According to PBEsol, HfZr5N5 (C2/m) has a mean atomic volume of 12.8 A^3/atom.
At the HSE06 level, TaVGe (Imma) shows an average DOS within approximately ±0.4 eV of the Fermi level of 0.440 states/eV per atom.
At the r2SCAN level, MgZr3Pt2PdIn2 (Cm) shows an average DOS within approximately ±0.4 eV of the Fermi level of 0.446 states/eV per atom.
At the PBEsol level, Ta substituting for Ti in Ti2Rh5Si (Pbam) (12.5% Ta) shows an average DOS within approximately ±0.4 eV of the Fermi level of 0.376 states/eV per atom.